Calculated properties

Q: What does PBEsol ΔSCF on r²SCAN+rVV10 geometries give for a surface Ge atom (bonded to H and 2 Ge, and to F of the adsorbate; 1.5 Å below the adsorbate-free surface's top heavy atom) beside reacted XeF2 (split into Xe (with no bond to the surface) and 2 × F (on Ge)) on Ge(100)-(2×1) slab with one OH at the same end of every dimer in a row and one H at the opposite end (adsorbate coverage of 0.78 per nm²) (remark: its lab check passed, but had no case like this; a 3p hole stands in for the 3d one; other products may be lower)?
A: The Ge 3d5/2 binding energy (referenced to the vacuum level of the adsorbate-free surface, calibrated to one measured line) is 34.67 eV and the XPS chemical shift of Ge 3d5/2 from the substrate component is 0.80 eV.